O-covered Al(111) at a coverage of 10.9 O atoms/nm², starting from the clean surface, reaction O(g) → O(surface), 0.83 nm² supercell | rev-vdW-DF2//r²SCAN+rVV10 (remark: r2SCAN+rVV10 missed its lab check) | mean reaction energy between zero coverage and this coverage: -7.84 eV
Si(110):H (one H atop each top-layer Si atom) at an added H coverage of 9.6 per nm², reaction 1/2 H2(g) → H(surface), 1.25 nm² supercell | rev-vdW-DF2//r²SCAN+rVV10 (remark: r2SCAN+rVV10 missed its lab check on metals; a rebuilt layer, which a real surface needn't reach) | mean reaction energy between zero coverage and this coverage: 0.10 eV | mean ΔE_rxn from 6.4 nm⁻² up to this coverage: 0.17 eV
rearranged form of bare β-Si3N4(0001), after replacing 2.0 N per nm² by 3 Cl each, reaction N(surface) + 3 HCl(g) → 3 Cl(surface) + NH3(g), 1.50 nm² cell | RPA@PBEsol//r²SCAN+rVV10 (remark: not checked against measurements; a rebuilt layer, which a real surface needn't reach; its edge-sharing tetrahedra may be unusually reactive) | mean reaction energy between zero coverage and this coverage: -7.27 eV
H-covered Cu(110) at a coverage of 2.8 H atoms/nm², starting from the clean surface, reaction H(g) → H(surface), 0.72 nm² supercell | r²SCAN+rVV10 (remark: this method missed its lab check) | mean reaction energy between zero coverage and this coverage: -2.64 eV